DFT results

NbPtCu2 in P4/mmm; DFT (PBEsol); elastic stiffness coefficient c13: 168.6 GPa; elastic stiffness coefficient c33: 191.1 GPa; elastic stiffness coefficient c44: 19.79 GPa; Hill-averaged Poisson ratio: 0.440; vL (polycrystal): 4.303 km/s; transverse elastic wave velocity in the polycrystal: 1.406 km/s
strontium hafnium zirconium oxide (Sr2HfZrO6) in Pm; r2SCAN meta-GGA; avg. NN distance at the Hf site (5 neighbors): 2.041 angstrom